Calculated properties

Crystal & Space group & Functional & Remark & Energy relative to the Cc structure [meV/atom] \\
\hline
2H-SiGe & - & r2SCAN meta-GGA & doubtful: it includes the strain energy of another functional's geometry & 22.60 \\
Au2GeS3 & Imm2 & DFT-LDA & doubtful: it includes the strain energy of another functional's geometry & 11.73 \\
α-quartz silicon dioxide & - & r2SCAN meta-GGA & doubtful: it includes the strain energy of another functional's geometry & -7.07 \\
Janus SnSSe & P3m1, trigonal & rSCAN & doubtful: it includes the strain energy of another functional's geometry & -45.63 \\